DFT results

compound & symmetry & functional & magnetic moment [μB per atom] \\
\hline
Ti4NiAg & P4/mmm & r²SCAN & 0.00 \\
Y2Sc3Sn2 & C2/m & r²SCAN & 0.00 \\
BiNi2Se3 & P-3m1 & r²SCAN & 0.00 \\
BaCrWO6 & C2 & r2SCAN+U & 0.22 \\
Ag2NiVS4 & P-42m & r²SCAN & 0.00 \\
LiCuScF6 & P42nm & r2SCAN+U & 0.00 \\
Y3Sc3IrSi2 & P-62m & r²SCAN & 0.15 \\
HfV3In2C2 & P3m1 & r²SCAN & 0.00 \\
KEu(SO4)2 & P-1 & r²SCAN & 0.50 \\
Tl3WBr6 & P21/c & r2SCAN+U+rVV10 & 0.00 \\
NpCr2Si2C & P4/mmm & r²SCAN & 1.20 \\
LuCrB4 & Pbam & r²SCAN & 0.00 \\
Ti2NbSe4 & C2/m & r²SCAN & 0.00 \\
CrMn2Pd9 & P4/mmm & r²SCAN & 0.00 \\
YRhSb2 & P4/nmm & r²SCAN & 0.10 \\
BaLa3Mn4O12 & Im-3m & r2SCAN+U & 0.75 \\